When Tl3Na3GeI8 (R-3m) is calculated with r2SCAN+rVV10, the average Bader volume of Na is 10.2 Å3, the average Bader volume of Tl is 33.6 Å3, the average Bader volume of Ge is 20.1 Å3 and the average Bader volume of I is 51.3 Å3.

We ran HSE06 on Ga3Sr3SbSi2O14 (P321) and found that its calculated E_g (direct) is 5.63 eV, its calculated E_g^SOC is 5.51 eV and its calculated min. direct gap (incl. SOC) is 5.63 eV.

When Hf2V3Rh intermetallic (R-3m) is calculated with r²SCAN, the reflectance at 450 nm is 56 %, the reflectance at 550 nm is 64 %, the reflectance at 633 nm is 67 % and the reflectance at 650 nm is 68 %.

When C5H9Cl2N3 (P2_1/c) is calculated with r2SCAN+rVV10 shifted to the HSE06 gap, the refractive index at 589 nm in a direction 31° from the a axis is 1.62, the index of refraction for b-polarized light (589 nm) is 1.89 and the n(589 nm) at 58° from c is 1.91.

We ran r²SCAN on Y2FeSi4 (Amm2) and found that its iron electric field gradient (V_zz) is -2.88 ×10²¹ V/m² and its electric field gradient asymmetry η at the iron nucleus is 0.78.

We ran r²SCAN on NaPt2Ga2 (P4/mbm) and found that its width of the hyperbolic region is 0.00 eV and its mean imaginary part of the interband dielectric function from 800 to 2500 nm is 26.

When MnBPO4(OH)2 (P3221) is calculated with r2SCAN+U, the electron DOS mass m_de is 0.35 m₀, the effective density of states in the conduction band at room temperature is 5.3e+18 cm^-3, the energy separation to the next conduction band of the same spin is 0.50 eV, the exchange splitting between the conduction band minima of the two spin channels is 0.10 eV, the effective mass of holes is 39 m₀ and the valence-band density-of-states effective mass is 11 m₀.

When the lithium manganese sulfide Li14Mn2S9 (P-3) is calculated with r²SCAN, the manganese electric field gradient (V_zz) is -0.49 ×10²¹ V/m², the electric field gradient asymmetry η at the manganese nucleus is 0.02, the unsigned quadrupole coupling constant (QCC) of Mn is 3.89 MHz and the highest pure quadrupole resonance frequency of manganese is 1.17 MHz.

When CaNi2Ga3 intermetallic (Cmcm) is calculated with r²SCAN, the mean Bader effective charge Q_B of Ca is 1.37 e, the mean Bader effective charge Q_B of Ni is -0.50 e and the mean Bader effective charge Q_B of Ga is -0.12 e.

When MgAg8Ga6 (R-3) is calculated with r²SCAN, the width of the hyperbolic region is 0.00 eV and the mean imaginary part of the interband dielectric function from 800 to 2500 nm is 69.

When the strontium tin germanide Sr3SnGe3 (Cmcm) is calculated with r²SCAN, the minimum Ge–Ge interatomic distance is 2.56 Å, the shortest Sn–Ge distance is 2.98 Å and the shortest Sr–Ge distance is 3.28 Å.

We ran r2SCAN+rVV10 on Ba4SnSb4 (P42/nmc) and found that its number of 5p electrons per barium atom in filled states is 6.0, its band center ε_5p − E_VBM of occupied Ba states is -13.58 eV, its number of 5s electrons per tin atom in filled states is 1.4, its band center ε_5s − E_VBM of occupied Sn states is -8.09 eV, its number of 5p electrons per tin atom in filled states is 2.7 and its number of 5s electrons per antimony atom in filled states is 1.7.